{"formula": "melt-quenched amorphous InGaZnO₄ (quench rate 3 K/ps)", "case": "Ga atom (bonded to 4 O; 3.60 Å from the defect) at interstitial H (charge -1; as a hydroxyl; nearest metals Ga at 2.4 Å, In at 2.7 Å, Ga at 2.7 Å, In at 2.9 Å and Ga at 3.2 Å)", "xc": "DFT-r2SCAN", "remark": "such values missed their lab check; a learned potential made the glass; it may ionize in a larger cell; metals trap two of the electrons, and in HSE06 such forms are almost never as stable as charge +1", "C_Q(⁷¹Ga) [MHz]": 17.3, "quadrupolar asymmetry parameter ηQ": 0.62}